crystal	symmetry	system	method	remark	result
hexagonal lanthanum sesquioxide	-	Cu replacing La (CuLa), charge -1, spin 1/2, about Cs symmetry, nucleus: Cu with 4 O at 1.93 to 2.12 Å and 2 La at 3.20 Å, part of the defect and with the most spin	DD-PBE0 on HSE06 geometries	transition-metal guests' couplings missed their lab check; much of the isotropic part may be the PAW potential's error; the orbital term is left out, and may be large	isotropic ⁶³Cu hyperfine coupling a -288 MHz
monoclinic hafnium(IV) oxide	-	Cu-Zr pair (Cu<sub>i</sub>–Zr<sub>Hf</sub>), charge 0, spin 1/2, about C1 symmetry, nucleus: Cu with 3 O at 1.95 to 2.19 Å, 1 Zr at 2.55 Å and 3 Hf at 2.63 to 2.74 Å, part of the defect, 2.55 Å from the atom with the most spin	r2SCAN on HSE06 geometries	transition-metal guests' couplings missed their lab check; this charge is never the stable one	isotropic ⁶³Cu hyperfine coupling a 1946 MHz; axial ⁶³Cu hyperfine coupling b (A∥ = a + 2b) 41.3 MHz
wurtzite ZnO	P63mc	Cu on Zn's site next to Li on Zn's site, charge -1, spin 1/2, about Cs symmetry, nucleus: Cu with 4 O at 1.86 to 2.02 Å, part of the defect and with the most spin	DD-PBE0 on HSE06 geometries	transition-metal guests' couplings missed their lab check; much of the isotropic part may be the PAW potential's error; the orbital term is left out, and may be large	isotropic ⁶³Cu hyperfine coupling a -185 MHz
alpha-aluminum(III) oxide	R-3c	Cu-Mg pair (Cu<sub>i</sub>–Mg<sub>Al</sub>), charge -1, spin 1/2, about C3 symmetry, nucleus: Cu with 2 Al at 2.12 to 2.35 Å and 6 O at 2.14 to 2.18 Å, part of the defect, 2.12 Å from the atom with the most spin	r2SCAN on HSE06 geometries	transition-metal guests' couplings missed their lab check; this charge is never the stable one	isotropic ⁶³Cu hyperfine coupling a 2384 MHz; axial ⁶³Cu hyperfine coupling b (A∥ = a + 2b) 77.3 MHz